DFT results

According to r2SCAN meta-GGA, NiAs-type IrSn (partner: Ag(111), face: (1 0 0)) has an adhesion work on the Ag(111) surface (r2SCAN meta-GGA) of 1.39 J m⁻², an adhesion-to-cohesion ratio for contact with silver (111) at the r²SCAN level of 0.77 and an interfacial energy with Ag(111) (r2SCAN) of 0.84 J m⁻².